Computed values

| Crystal | System | Method | Remark | Solute binding energy at the most stable site relative to a substitutional site in bulk Ir, negative if bound [eV] |
|---|---|---|---|---|
| thorium impurity at the CSL Σ5 (210)[001] symmetric tilt boundary in fcc iridium | one solute atom per 0.83 nm² | DFT-PBEsol | the same calculation in r2SCAN missed its lab check | -3.00 |
| Mn at the Ir(111)/TiN(111) coincidence interface with Ti-terminated TiN | one solute atom per 1.02 nm², matched at 16:13 surface cells, rotated by 13.9°, TiN strained by 0.8% and 0.8% | DFT-PBEsol | not checked against measurements; an idealized interface, with no sites tried inside the TiN | 0.08 |
| Al at the coincidence interface of Ir(111) with Ta-terminated WC-type TaN(0001) | one solute atom per 1.02 nm², matched at 16:13 surface cells, rotated by 13.9°, TaN strained by 2.7% and 2.7% | DFT-r2SCAN | not checked against measurements; an idealized interface, with no sites tried inside the TaN | -0.07 |